DFT results

A (112) slab of Cu8As [I4/mmm, no. 139] was studied in r²SCAN, where its work function equals 4.64 eV.

beta-bismuth tantalate was studied in r²SCAN+rVV10, without spin-orbit coupling, averaged at 300 K, over all directions, where its mean hole mass equals 1.43 mₑ.

Within r²SCAN, the (310) surface of Bi6O8S [C2/m] (remark: perhaps lowered by a distortion) is found to have a surface energy of 0.07 J/m2.

rhombohedral BiAlO3 was studied in HSE06+D3, where its formation energy equals -2.20 eV/atom.

ordered Mg0.875Zn0.125Ni2O4 [I-42m, no. 121] was studied in r²SCAN+U, where its formation energy equals -1.52 eV/atom.

Within r²SCAN, LaGaOS2 [Pbcm, no. 57] is found to have a volume of 18.6 Å³/atom.

Within r²SCAN, a (210) slab of ordered W0.8Mo0.2 [I4/m, no. 87] is found to have a work function of 4.42 eV.

Within r²SCAN+rVV10, a (011) slab of KInSb4 [Pnma, no. 62] is found to have a surface energy of 0.53 J/m2.

BaCaBi [I4/mmm, no. 139] was studied in r²SCAN+rVV10, where its energy of the cheapest swap of two unlike atoms equals 1.04 eV.

Within r²SCAN+rVV10, Y2Zn3 [Cmcm, no. 63] is found to have a density of 5.87 g/cm³, an energy above competing phases of 28 meV/atom, a cohesive energy of 3.14 eV/atom and a states at Fermi level of 0.66 per eV per atom.

The (11-22) surface of Ta2V3Os [P63/mmc] was studied in r²SCAN, where its surface energy equals 3.24 J/m2.

Within PBEsol, Hf2GaC [P63/mmc, no. 194] is found to have a density of 11.44 g/cm³, an energy above competing phases of 6 meV/atom and a states at Fermi level of 0.27 per eV per atom.

Within r²SCAN+rVV10, HfTa2Te6 [C2/m, no. 12] is found to have a barrier to sliding of 3.22 meV/Å² and a barrier to sliding, at the harder gap if there are two of 3.22 meV/Å².

A (11-2) slab of Ga16Sn7TcO32 [Cm, no. 8] was studied in r²SCAN (remark: may be polar), where its surface energy equals 0.93 J/m2.

Within r²SCAN, Ca2NiIr3 [R-3m, no. 166] is found to have a formation energy of -0.48 eV/atom.

Within r²SCAN, Hf3Co2Si3 [Cmcm, no. 63] is found to have a mean energy of a set of vacancies of 2.24 eV.